Relaxed structures from a DFT study of these cases:
- Sc in place of one Mo atom in the top plane of the stepped Mo(321) surface
- Sc in place of one Mo atom 0.7 Å below the stepped Mo(321) surface
- Sc in place of one Mo atom 2.3 Å below the stepped Mo(321) surface
- Sc in place of one Mo atom 4.0 Å below the stepped Mo(321) surface

They can include metastable forms, forms that only their symmetry keeps from distorting, and reference structures, such as a clean host or a free molecule. Many lattices were held, and may come from another functional. Learned potentials proposed many of the starting structures, and made any amorphous part.

A slab (38 Mo and 1 Sc atoms), relaxed in rev-vdW-DF2 with the first 12 atoms held:
39
Lattice="8.1806 0 0 -3.6358 6.802 0 0 0 23.6" pbc="T T F"
Mo 0.909 1.943 5.5
Mo 3.636 1.943 5.5
Mo 6.363 1.943 5.5
Mo 0 4.373 6.341
Mo 2.727 4.373 6.341
Mo 5.454 4.373 6.341
Mo 0 0 7.183
Mo 2.727 0 7.183
Mo 5.454 0 7.183
Mo -0.909 2.429 8.025
Mo 1.818 2.429 8.025
Mo 4.545 2.429 8.025
Mo -1.85 4.843 8.813
Mo 0.875 4.846 8.809
Mo 3.609 4.84 8.809
Mo 0.879 0.471 9.678
Mo 3.611 0.467 9.687
Mo 6.332 0.47 9.687
Mo -0.007 2.906 10.522
Mo 2.712 2.906 10.526
Mo 5.449 2.912 10.538
Mo -0.91 5.336 11.369
Mo 1.827 5.338 11.366
Mo 4.546 5.348 11.372
Mo 4.543 0.948 12.222
Mo 1.825 0.962 12.221
Mo 7.281 0.962 12.232
Mo 3.625 3.391 13.032
Mo 6.351 3.386 13.04
Mo 0.869 3.397 13.09
Mo -2.755 5.794 13.912
Mo 2.703 5.835 13.901
Mo 0.004 5.86 13.887
Mo -0.038 1.393 14.636
Mo 2.673 1.398 14.64
Mo 5.404 1.479 14.644
Mo 1.855 3.825 15.354
Mo 4.405 3.856 15.368
Sc -0.99 3.951 15.745

A slab (38 Mo and 1 Sc atoms), relaxed in rev-vdW-DF2 with the first 12 atoms held:
39
Lattice="8.1806 0 0 -3.6358 6.802 0 0 0 23.6" pbc="T T F"
Mo 0.909 1.943 5.5
Mo 3.636 1.943 5.5
Mo 6.363 1.943 5.5
Mo 0 4.373 6.341
Mo 2.727 4.373 6.341
Mo 5.454 4.373 6.341
Mo 0 0 7.183
Mo 2.727 0 7.183
Mo 5.454 0 7.183
Mo -0.909 2.429 8.025
Mo 1.818 2.429 8.025
Mo 4.545 2.429 8.025
Mo -1.849 4.846 8.803
Mo 0.879 4.847 8.811
Mo 3.599 4.85 8.813
Mo 0.884 0.468 9.68
Mo 3.609 0.467 9.688
Mo 6.341 0.475 9.687
Mo -0.017 2.909 10.524
Mo 2.711 2.911 10.516
Mo 5.439 2.916 10.52
Mo -0.903 5.337 11.36
Mo 1.811 5.332 11.378
Mo 4.55 5.339 11.359
Mo 4.551 0.979 12.203
Mo 7.272 0.953 12.221
Mo 1.8 0.977 12.252
Mo 3.639 3.417 13.035
Mo -1.779 3.375 13.078
Mo 0.909 3.387 13.066
Mo -2.729 5.782 13.848
Mo -0.031 5.838 13.905
Mo 2.687 5.854 13.886
Mo 2.753 1.452 14.638
Mo 5.311 1.464 14.621
Sc -0.062 1.339 15.026
Mo 1.778 3.858 15.361
Mo 4.502 3.921 15.371
Mo -0.962 4.014 15.402

A slab (38 Mo and 1 Sc atoms), relaxed in rev-vdW-DF2 with the first 12 atoms held:
39
Lattice="8.1806 0 0 -3.6358 6.802 0 0 0 23.6" pbc="T T F"
Mo 0.909 1.943 5.5
Mo 3.636 1.943 5.5
Mo 6.363 1.943 5.5
Mo 0 4.373 6.341
Mo 2.727 4.373 6.341
Mo 5.454 4.373 6.341
Mo 0 0 7.183
Mo 2.727 0 7.183
Mo 5.454 0 7.183
Mo -0.909 2.429 8.025
Mo 1.818 2.429 8.025
Mo 4.545 2.429 8.025
Mo -1.856 4.847 8.81
Mo 0.876 4.844 8.801
Mo 3.598 4.851 8.809
Mo 0.875 0.469 9.674
Mo 3.598 0.452 9.688
Mo 6.329 0.466 9.683
Mo -0.01 2.906 10.525
Mo 2.713 2.904 10.513
Mo 5.42 2.895 10.492
Mo -0.891 5.373 11.349
Mo 1.816 5.343 11.373
Mo 4.535 5.356 11.388
Mo 1.831 0.946 12.241
Mo 7.293 0.939 12.221
Mo 4.559 0.968 12.25
Mo 0.953 3.386 13.045
Sc -1.817 3.407 13.06
Mo 3.595 3.395 13.064
Mo 2.694 5.827 13.945
Mo -2.777 5.835 13.958
Mo -0.018 5.779 13.954
Mo -0.072 1.449 14.649
Mo 2.663 1.414 14.66
Mo 5.346 1.393 14.68
Mo 1.731 3.826 15.45
Mo 4.487 3.835 15.359
Mo -0.762 3.871 15.492

A slab (38 Mo and 1 Sc atoms), relaxed in rev-vdW-DF2 with the first 12 atoms held:
39
Lattice="8.1806 0 0 -3.6358 6.802 0 0 0 23.6" pbc="T T F"
Mo 0.909 1.943 5.5
Mo 3.636 1.943 5.5
Mo 6.363 1.943 5.5
Mo 0 4.373 6.341
Mo 2.727 4.373 6.341
Mo 5.454 4.373 6.341
Mo 0 0 7.183
Mo 2.727 0 7.183
Mo 5.454 0 7.183
Mo -0.909 2.429 8.025
Mo 1.818 2.429 8.025
Mo 4.545 2.429 8.025
Mo -1.85 4.847 8.816
Mo 0.873 4.846 8.807
Mo 3.591 4.837 8.785
Mo 0.902 0.498 9.665
Mo 3.607 0.471 9.679
Mo 6.333 0.469 9.696
Mo -0.009 2.902 10.527
Mo 2.718 2.915 10.537
Mo 5.456 2.869 10.514
Mo -0.856 5.344 11.397
Mo 1.771 5.345 11.386
Sc 4.546 5.339 11.383
Mo 1.83 0.955 12.239
Mo 4.559 0.966 12.249
Mo 7.276 0.993 12.262
Mo -1.8 3.386 13.071
Mo 0.92 3.396 13.078
Mo 3.635 3.367 13.096
Mo 2.722 5.826 13.934
Mo -2.72 5.843 14.001
Mo -0.012 5.822 13.959
Mo 5.394 1.435 14.68
Mo -0.049 1.452 14.669
Mo 2.688 1.464 14.66
Mo -0.933 3.844 15.41
Mo 4.55 3.842 15.412
Mo 1.791 3.855 15.407
